Calculated properties

With r2SCAN+rVV10//rev-vdW-DF2, we obtain for the reaction chd* → cyclo[CH2CHCHCHCHCH]* + H* on Ru(0001) precovered with 1.3 hfac per nm² (1.59 nm² cell, chd: 1,3-cyclohexadiene, hfac: hexafluoroacetylacetonate) (remark: the same calculation in rev-vdW-DF2 missed its lab check on clean surfaces' barriers; the clean surface's cell may differ in width) a change in transition-state energy from the clean surface, with both energies relative to the gas of -0.18 eV.

Calculations on the reaction Ir(MeCp)(cod)* → Ir(MeCp)* + cod* on Ir(211) precovered with 7.7 O per nm² (1.82 nm² cell, cod: 1,5-cyclooctadiene) with rev-vdW-DF2 (remark: this method missed its lab check on clean surfaces' barriers; DFT didn't follow the whole path; it binds differently on the clean surface; the clean surface's value is doubtful) yield a change in transition-state energy from the clean surface, with both energies relative to the gas of 2.42 eV.